Computed values

SnGe13C2 [Cm, No. 8] was studied in PBEsol, where its density of states within about 0.4 eV of the Fermi level equals 0.139 states/eV per atom.
A neutral vacancy on the B sublattice (next to 6 Ir) in Pu2Ir3Rh3B4 (plutonium iridium rhodium boride) [P6/mmm, No. 191] (24 atoms per supercell) was studied in HSE06, where its density of states within about 0.4 eV of the Fermi level equals 0.283 states/eV per atom, its spin polarisation near the Fermi level equals 39.49 %, its net spin moment of the cell equals 21.7 μB and its largest spin moment on one atom equals 4.983 μB.
Within r²SCAN, a Ga-on-Nb substitution in AlB2-type niobium diboride [P6/mmm, No. 191] (doped with 4.17% gallium) is found to have a density of states within about 0.4 eV of the Fermi level of 0.327 states/eV per atom.
Ta2Ti3WRu6 [Immm] was studied in r²SCAN, where its density of states within about 0.4 eV of the Fermi level equals 0.640 states/eV per atom and its energy of mixing from Ta5WRu6 and Ti5WRu6 in the Immm structure equals 40.67 meV/atom.
ScCu2Ga3 intermetallic [P6/mmm, No. 191] was studied in r²SCAN, where its density of states within about 0.4 eV of the Fermi level equals 0.281 states/eV per atom.
A Bi-on-Si substitution in Sr3Pd7Si2 (strontium palladium silicide) [C2/m, No. 12] (1 of 6 replaced) was studied in PBEsol, where its density of states within about 0.4 eV of the Fermi level equals 0.400 states/eV per atom.
Within r²SCAN, EuAu2Ge2 (europium gold germanide) [Fmmm, No. 69] is found to have a density of states within about 0.4 eV of the Fermi level of 1.240 states/eV per atom, a spin polarisation near the Fermi level of 76.91 % and a largest spin moment on one atom of 6.459 μB.
ZrWTi3C5 (zirconium tungsten titanium carbide) [R3m, No. 160] was studied in r²SCAN, where its density of states within about 0.4 eV of the Fermi level equals 0.244 states/eV per atom.
An I-on-Te substitution (site 2 of 4) in NbMo3Se4Te4 [P3m1, No. 156] (doped with 6.25% iodine) was studied in rVV10, where its density of states within about 0.4 eV of the Fermi level equals 0.287 states/eV per atom.
Ti2Rh [Cmcm] was studied in HSE12, where its density of states within about 0.4 eV of the Fermi level equals 0.489 states/eV per atom.
A Hg-on-Al substitution in Ta2AlC MAX phase (1 of 8 replaced) was studied in r²SCAN+SOC, where its density of states within about 0.4 eV of the Fermi level equals 0.313 states/eV per atom.
Within r²SCAN, a Tl-on-Al substitution in YAg8Al4 intermetallic [C2/m, No. 12] (1 of 8 replaced) is found to have a density of states within about 0.4 eV of the Fermi level of 0.319 states/eV per atom.